Calculations on a polar o-phase (Pca21) ZrO2 (001) film with 6 layers of metal ions and vacuum on both sides (polar along c, each face carrying 1 H2O per 27 Å² cell, with 1 H⁺ fewer on the positive face and 1 more on the negative face) with r2SCAN+rVV10 (remark: not checked against measurements) yield an E_surf (mean of both faces, relative to the crystal and free H2O at 0 K) of 0.83 J/m2, a formation energy relative to monoclinic P21/c bulk and gas-phase H2O at 0 K of 264.3 meV per cation and an E(parent bulk) − E(monoclinic P21/c bulk) of 34.8 meV per cation.